crystal  case  method  remark  lg θeq for molecular adsorption at 250 °C, with no reactions considered
bare Ru(0001) surface  dicarbonyl(cyclopentadienyl)cobalt adsorbed on a full inhibitor layer of butanethiol (bound by BuSH → C4H9S* + ½ H2; 5.7 per nm²), less one molecule per cell,, cell footprint 1.57 nm², gas pressure set to 10 Pa  transition-state theory on optB88-vdW//r2SCAN+rVV10  not checked against measurements; it binds more strongly between the inhibitors; rates may be too high at low temperature; with estimated vibrations  -6.9
clean (100)-oriented TiN surface  RuO4 adsorbed on a full inhibitor layer of pyrrole (bound by pyrrole → C4H4N* + ½ H2; 3.9 per nm²), cell footprint 1.78 nm², gas pressure set to 10 Pa  transition-state theory on rev-vdW-DF2//r2SCAN+rVV10  not checked against measurements; the inhibitors move aside, over an unknown barrier; with estimated vibrations  0.0